DFT results

DFT-r2SCAN predicts that SnSi5 [I-4m2] (uniaxial strain ε = +3% along [001]) has an energy relative to the unstrained cell of 7.212 meV/atom and a uniaxial stress, positive in tension of 3.540 GPa.